First-principles data

LiAg3 [Pm-3m, cubic] by r2SCAN → total magnetic moment per atom 0.00 μ_B/atom
Ca2PtO4 [Pbam, orthorhombic] by r2SCAN → total magnetic moment per atom 0.00 μ_B/atom
Ti5Pd [Cmmm, orthorhombic] by r2SCAN+rVV10 → total magnetic moment per atom 0.00 μ_B/atom
NaV3O7 [Pmmn, orthorhombic] by r2SCAN (remark: the magnetic order is undecided) → total magnetic moment per atom 0.18 μ_B/atom